Computed values

- amorphous GaZnO_x (Ga/Zn = 5/1), Ga atom (bonded to 4 O; 2.86 Å from the defect) at interstitial H (charge +1; as a hydroxyl; nearest metals Ga at 2.4 Å, Zn at 2.5 Å, Zn at 2.5 Å, Ga at 2.6 Å and Ga at 2.8 Å): HSE06 on r2SCAN geometries (remark: such values missed their lab check; a learned potential made the glass) ⁷¹Ga C_Q 12.5 MHz